Calculations on a C atom (in CO2; bonded to 2 O, and to N of the surface) of reacted CO2 (turned into CH2NO2 (with NH2 from the slab, on Hf)) on aminated m-HfO₂(001) (3.8 μ-NH₂ nm⁻², 3.8 μ-OH nm⁻²) (coverage 0.95 per nm²) with r2SCAN ΔSCF on r2SCAN+rVV10 geometries (remark: not checked against measurements; the surface is metastable, as it has a lower form; other products may be lower; less sure, as electrons probably drifted into a level that the hole pulls down) yield a C 1s core-level shift with respect to C bound to 2 O atoms in gaseous CO₂ of -3.36 eV and a final-state contribution to the C 1s core-level shift relative to C bonded to 2 O in gas-phase CO₂ of -2.73 eV.
With PBEsol ΔSCF on r2SCAN+rVV10 geometries, we obtain for a C atom (bonded to H, 2 C and Zr; one of 5 alike) of intact adsorbed ZrCp(NMe2)3 on fluorine-passivated Si(100)-2×1 surface with a single F on every dimer atom (coverage 0.85 per nm²) (remark: not checked against measurements; at best metastable, as a reacted form is lower) a ΔE_B(C 1s) relative to C(H, 2 C, Zr) in gaseous ZrCp(NMe2)3 of 0.84 eV.
With r2SCAN ΔSCF on r2SCAN+rVV10 geometries, we obtain for a C atom (bonded to 2 H, N and C) of intact adsorbed EtNH2 on clean NiAl(110) surface (coverage 1.08 per nm²) (remark: not checked against measurements; the hole is probably overscreened in this small cell) a core-level C 1s binding-energy shift (relative to C bonded to 2 H, N and C in gaseous EtNH2, after adding the adsorbate-free surface's work function) of -0.39 eV and a final-state (screening) part of the C 1s shift (relative to C bonded to 2 H, N and C in gaseous EtNH2, after adding the adsorbate-free surface's work function) of -2.20 eV.
Calculations on a C atom (in C2HF3O2; bonded to 2 O and C, and to C of the surface) of reacted CF3COOH (turned into C3H4F3O2 (with CH3 from the slab, on Si)) on amorphous SiO2 with 2.1 OSiMe3 and 2.1 OH per nm² (coverage 0.69 per nm²) with HSE06 ΔSCF on r2SCAN+rVV10 geometries (remark: not checked against measurements; one small patch, and a learned potential made the glass; the surface is metastable, as it has a lower form; other products may be lower) yield a ΔBE(C 1s) vs. C bonded to 2 O and C in CF₃COOH(g) of -3.04 eV.
With r2SCAN ΔSCF on r2SCAN+rVV10 geometries, we obtain for a C atom (bonded to H, O and 2 C; C-O 1.44 Å, C-C 1.51 Å; one of 3 alike) of intact adsorbed Ti(OiPr)4 on Cu(111) (clean surface) (coverage 0.67 per nm²) (remark: not checked against measurements) a core-level C 1s binding-energy shift (relative to C bonded to H, O and 2 C in gaseous Ti(OiPr)4, after adding the adsorbate-free surface's work function) of -0.45 eV, an initial-state part of the C 1s shift (relative to C bonded to H, O and 2 C in gaseous Ti(OiPr)4, after adding the adsorbate-free surface's work function) of 1.59 eV and a final-state (screening) part of the C 1s shift (relative to C bonded to H, O and 2 C in gaseous Ti(OiPr)4, after adding the adsorbate-free surface's work function) of -2.04 eV.
With PBEsol ΔSCF on r2SCAN+rVV10 geometries, we obtain for a C atom (bonded to 2 H and 2 C; one of 2 alike) of intact adsorbed butanal on Ru(0001) (clean surface) (coverage 0.99 per nm²) (remark: not checked against measurements) a core-level C 1s binding-energy shift (relative to C bonded to 2 H and 2 C in gaseous butanal, a mean over 2 such atoms, after adding the adsorbate-free surface's work function) of -1.20 eV.
With r2SCAN ΔSCF on HSE06 geometries, we obtain for a C atom (bonded to 3 Si at 1.77 to 1.79 Å; 2.4 Å from the defect's centre; 1.0 Å into the 4H-SiC from the interface at the Si face (0001) of 4H-SiC) at a Si vacancy with added 2 H (charge -2; 3.4 Å into the 4H-SiC from the interface at the Si face (0001) of 4H-SiC) in a stack of SiO₂ on the (0001) and (000-1) surfaces of 4H-SiC (remark: atoms' shifts narrowly missed their lab check; one small model of the interface) a C 1s binding energy shift with respect to the average in the interior of defect-free 4H-SiC of -2.42 eV.
With r2SCAN ΔSCF on r2SCAN+rVV10 geometries, we obtain for a C atom (bonded to O and 2 C; one of 2 alike) of intact adsorbed acetylacetone (enol) on hydroxylated anatase TiO₂(001) surface (4.7 terminal OH/nm²) (coverage 0.78 per nm²) (remark: not checked against measurements; the real surface's full reconstruction is left out; less sure, as electrons probably drifted into a level that the hole pulls down) a C 1s XPS binding-energy shift w.r.t. C bonded to O and 2 C in gas-phase 2,4-pentanedione (Hacac), bond lengths C-O 1.25 Å and C-C 1.43 to 1.50 Å of 0.16 eV and a final-state (screening) part of the C 1s shift (relative to C bonded to O and 2 C in gaseous Hacac, C-O 1.25 Å, C-C 1.43 to 1.50 Å) of -1.30 eV.